DFT results

RPBE on r2SCAN+rVV10 geometries gives one Ir atom on free-standing monolayer 1T-PtSe2 with two Se vacancies, one in each face and as close as they can be (remark: the same calculation in r2SCAN+rVV10 missed its lab check; a lower state that displaces an atom of the sheet isn't counted) a ΔE at the most stable site, relative to an adatom on the defect-free sheet of -1.74 eV.

harmonic transition-state theory on rev-vdW-DF2 predicts that the reaction Al(C2H5)2* + CuCl* → Al(C2H5)2Cl* + Cu* on Al/Cu-terminated η2-CuAl(001) (axes b < c < a) (remark: this method missed its lab check on barriers; the path's real top is probably higher; only an estimate, as no saddle converged) has a log10 of the forward rate constant in s⁻¹ at 200 °C, per site at unit coverages of 6.6, a log10 of the forward rate constant in s⁻¹ at 300 °C, per site at unit coverages of 7.7, a log10 of the forward rate constant in s⁻¹ at 400 °C, per site at unit coverages of 8.4 and a common logarithm of the rate constant of the back reaction in s⁻¹ per site, at 300 °C and unit coverages of 8.2.

RPBE on rescaled rev-vdW-DF2 geometries gives subsurface B interstitial in Si-terminated h-MoSi2(10-11) (B coverage of 1.4 atoms/nm², most favorable site 2.15 to 4.3 Å beneath the surface) (remark: the same calculation in rev-vdW-DF2 missed its lab check on pure metals) an E_abs(B) vs. BH3(g) − 3/2 H2(g) (exothermic if < 0) of 0.54 eV and a ΔE relative to on-surface B of 1.20 eV.

r2SCAN with semicore states gives a Zn atom (bonded to 4 O at 1.95 to 1.99 Å) (the higher in coupling of 2 such) in amorphous GaZnO_x (Ga/Zn = 1/5) (defect-free quenched configuration #7) (remark: such values missed their lab check; a learned potential made the glass) a C_Q(⁶⁷Zn) of 14.9 MHz.

TASK on r2SCAN+rVV10 geometries gives a zero-bias junction of FE HfO2(001) (Pca2_1) with Ti-terminated TiN(111) on both sides (8 cation planes thick, rock-salt TiN strained to fit the film, abrupt single-domain model, polarization counted from cubic fluorite, with 1 O added for each outermost cation at its top interface) (remark: not checked against measurements) a shift in the average of the top and bottom electron barriers on switching the polarization from down to up of -0.56 eV.

r2SCAN+rVV10 gives the reaction Si-O + H2 → Si-H + H-O of one molecule with one Si-O bond in glassy La2Si2O7 (at one 1.63 Å bond picked for a low transition state, with the attacked Si bonded to 4 O, and the leaving O to 1 Si and 2 La at angles of 99° and 124° to the bond, at the transition state) (remark: a learned potential made the glass; other bonds change too; the highest of 2 saddles; a higher saddle may lie on the way) an attacked-Si Bader charge of 3.20 e, a net Bader charge on the departing O of -1.51 e, a Bader charge on the attacking H atom of the molecule of -0.60 e and a transferred-H Bader charge of 0.66 e.

HSE predicts that a Rh substitutional on Ga (RhGa) in beta-Ga2O3 (charge +2, spin 1, on the Ga site with 6 O at a mean 2.00 Å, about Cs symmetry, nucleus: O with 3 Ga at 1.93 to 2.18 Å and 1 Rh at 1.94 Å, 1.94 Å from the atom with the most spin) has an oxygen-17 hyperfine interaction tensor eigenvalue closest to zero of -5.02 MHz, an intermediate-magnitude principal value of the ¹⁷O hyperfine tensor of 5.44 MHz, a principal component of A(¹⁷O) with the largest absolute value of -7.10 MHz and an A_iso^core(¹⁷O) of 3.88 MHz.

HSE06 on r2SCAN geometries gives an In atom (bonded to 5 O; to 6 O without the defect; 2.17 Å from the defect) at an O vacancy (charge +2; the missing O was bonded to 2 In and 1 Zn; nearest metals In at 2.2 Å, In at 2.3 Å, Zn at 2.5 Å, Zn at 2.9 Å and Ga at 3.5 Å) in amorphous In-Ga-Zn oxide (In:Ga:Zn = 2:1:2) (remark: such values missed their lab check, which had only other elements; a learned potential made the glass) a ¹¹⁵In C_Q of 243 MHz.

ωB97X-D3(BJ) predicts that the gas-phase ligand-exchange TS for SnH2(CH3)2 + BH3 → SnH3(CH3) + BH2CH3 (on the singlet potential energy surface) has a Sn···C separation in the bond undergoing cleavage of 2.23 Å, a Mayer bond order (MBO) of the Sn–C bond being broken of 0.70, a B···H separation in the bond undergoing cleavage of 1.21 Å, a Mayer bond order (MBO) of the B–H bond being broken of 0.83, an interatomic distance R(Sn-H) of the incipient bond of 2.31 Å and a Mayer bond order of the incipient Sn···H bond of 0.12.

ωB97X-D3(BJ) gives gaseous CoCp(CO)(CNMe)⁺ (doublet, cation of: carbonyl(cyclopentadienyl)(methyl isocyanide)cobalt) a net Hirshfeld charge on the Co atom of 0.18 e, a Hirshfeld fragment charge of Cp of 0.32 e, a Hirshfeld charge on the CO ligand of 0.16 e, a summed Hirshfeld atomic charges of the methyl isocyanide ligand of 0.34 e, a Hirshfeld spin density on Co of 0.97 and a Hirshfeld spin population of the cyclopentadienyl (Cp) group of 0.02.

r2SCAN molecular dynamics predicts that the recoil ejection of SiI from the surface of H-capped Si(111) (one H per first-layer Si) functionalized with 2.6 I per nm² by displacement of H (SiI group with 3 Si–Si bonds to the solid and its Si at 2.48 Å below the outermost atom, launched as a whole with 29.13 eV along the outward normal, 1.15 nm² surface cell, T = 0 K, single trajectory) has an angle between the flight direction and the surface normal as the Si comes clear of 5 °, an E∥ of Si as it clears the surface of 0.00 eV, a slab kinetic energy as the Si atom clears the surface of 1.02 eV and a max. displacement in the slab as the Si gets clear of 0.24 Å.

transition-state theory on PBEsol with r2SCAN+rVV10's prefactor gives one Cu adatom at the triangular-microfaceted B step of the Ag(111) surface (remark: the same calculation in r2SCAN+rVV10 missed its lab check on barriers; the prefactor is assumed, and may be tenfold off; only a scale, as the barrier is under 3 kT) an exchange rate per path for step descent at 400 °C of 1.2e+11 s⁻¹.